{"formula": "TiMo2AlC2", "sg": "P63/mmc", "case": "neutral C vacancy, C-rich", "xc": "GGA-PBEsol", "defect formation enthalpy ΔHf [eV]": 1.17}